Compound	Space group	Theory	Result	experiment
orthorhombic CrF3	Pnma	r²SCAN+U	dE_g/dP 26.2 meV/GPa; calculated bandgap volume deformation potential α_V -1.13 eV; calculated hydrostatic deformation potential of the lowest direct gap (dE/d ln V) -1.13 eV; volume dependence of the magnetic moment, ∂ln m/∂ln V 0.01; bulk modulus −V(∂P/∂V) 43.3 GPa	CrF3 (R-3c): bulk modulus 29.2 GPa
Sr6PuO8	Fm-3m	r2SCAN	magnitude of the spin contribution to the plutonium magnetic moment in the presence of SOC 3.38 Bohr magnetons	-
monoclinic MgZn4Co6O16	Cm	r²SCAN+U	NN Zn–O separation 1.81 angstrom; NN Co–O separation 1.82 angstrom; NN Mg–O separation 1.98 angstrom	-
orthorhombic BaRhGa2	Pmmn	r2SCAN	average volume per atom 23.6 Å^3/atom	-
stibivanite (VSb2O5)	C2/c	r²SCAN+U	effective mass of electrons 1.10 m0	-
rhombohedral YAg3Te3	R-3	r²SCAN+rVV10	calculated SOC-corrected minimum direct gap 1.13 eV	-
monoclinic PbSe	Cm	r²SCAN+rVV10	incompressibility 31 GPa	PbSe (clausthalite, Fm-3m): bulk modulus 54 GPa
tetragonal Co4NiIr4	I4/mmm	r2SCAN	shortest Co–Co bond length 2.52 angstrom; NN Ni–Ir separation 2.58 angstrom	-